TeSeO6 (R-3), +1.2% [0001] uniaxial strain | evGW0@r2SCAN | theoretical Eg^dir: 2.929 eV
Ba2AuN (R3m) | evGW0@r2SCAN | theoretical Eg^dir: 1.238 eV
Ti3S5Se (Cm) | r2SCAN+rVV10 | volume: 19.8 Å3/atom
NbAsP (C2/m), [001]–[010] shear strain: +1.2% | TPSS | theoretical band gap: 0.00 eV
YInSe2 (R-3m) | SOGGA (remark: doubtful: the gap is so narrow that the bands may be inverted) | directional harmonic mean hole mass ⟨1/mh*⟩⁻¹: 0.176 m₀
NbNi2In (P4/mmm) | vdW-DF-cx | volume: 15.0 Å3/atom
ZrPt2O6 (P-31m) | r²SCAN | me*: 0.79 m₀
CdYAuGa (F-43m) | rSCAN | ΔEf: -0.57 eV/atom
Ba2AlNbO6 (P4/mmm) | SCAN+rVV10 | ΔEf: -3.31 eV/atom
ZrPt2SSe5 (P3m1), +2.25% uniaxial strain along [0001] | HISS+SOC | theoretical band gap: 0.27 eV
SnPt3Te8 (C2/m) | rev-vdW-DF2 | theoretical band gap: 0.00 eV
Ta2W3Ni (R-3m) | DFT-LDA | DOS within ~0.2 eV of EF: 1.245 states/eV per atom
Sr2Mg2CdAgSn4 (C222) | HSE | ΔEf: -0.44 eV/atom
HgF2 (P3m1) | r2SCAN+rVV10 | ΔEf: -1.59 eV/atom; vs expt.: HgF2 (fluorite (C1), Fm-3m): formation enthalpy = -422.6 kJ/mol (298.15 K)
Cs4SeTe (R-3m) | GGA-PBEsol (remark: without LO-TO splitting) | top zone-centre optical mode: 96 1/cm
ScLiO2 (P63/mmc) | r2SCAN+D3(BJ)-ATM | lowest optical phonon frequency at Γ (imaginary shown as negative): -141.8 1/cm | mean electronic dielectric constant ε∞: 3.455 | mean long-wavelength refractive index: 1.859 | optical birefringence (extraordinary minus ordinary): -0.271
C2ClNO (P-1), at 3 GPa | rVV10 | lowest optical phonon frequency at Γ (imaginary shown as negative): 89.56 1/cm
Na2AgTlCl6 (R3) | HISS | theoretical band gap: 2.98 eV
D1a WNi4, +2% [100] uniaxial strain | r²SCAN | unit cell dimension c: 3.484 Å | density: 12.18 g/cm3 | average distance from each atom to its closest neighbor: 2.490 Å | shortest Ni–X distance (X in the first shell): 2.487 Å | first-shell Ni bond distance (max.): 2.577 Å | mean ε_trans: -0.718 %; vs expt.: unstrained WNi4 (body-centred tetragonal, I4/m): a = 5.73, c = 3.55 Å
InYAuAg (F-43m) | r²SCAN | density: 10.08 g/cm3 | average distance from each atom to its closest neighbor: 3.008 Å | lattice parameter a: 6.946 Å | average nearest-neighbor distance at the 8-coordinate In site: 3.008 Å
Ga3AlPAs3 (R3m) | GGA-PBEsol | volume: 22.0 Å3/atom
ZrVGa (P4/nmm) | HSE | ΔEf: -0.45 eV/atom
AuZn2 (C2/m) | GGA-PBEsol | density: 12.09 g/cm3 | average distance from each atom to its closest neighbor: 2.657 Å | lattice parameter a: 9.827 Å | unit-cell edge length b: 2.898 Å | unit cell dimension c: 6.546 Å | lattice angle β of the conventional cell: 105.0 deg
Cs2KAl3Bi3H3 (R3) | GGA-PBEsol | me*: 0.06 m₀